First-principles data

Cu2HgGeS2Te2 (Fmm2), +0.8% isotropic strain within the (010) plane
functional: DFT-PBEsol
remark: without LO-TO splitting
highest zone-center phonon frequency: 298 cm-1